formula & symmetry & theory & lowest optical phonon at the zone centre (negative if imaginary) [cm⁻¹] \\
\hline
AlTaO4 & F-43m & HSE06 & 59.72 \\
orthorhombic Ga$_2$La$_2$O$_2$Se$_3$S & Pmc2$_1$ & PBEsol & 54.69 \\